First-principles data

* CuMo6S8 in P1, interstitial copper (Cu(i)): r2SCAN meta-GGA binding energy Eb of one inserted Cu atom 0.17 eV, change in cell volume induced by one extra copper atom 5.3 Å3, net spin moment change of the simulation cell after inserting one copper atom 0.00 Bohr magnetons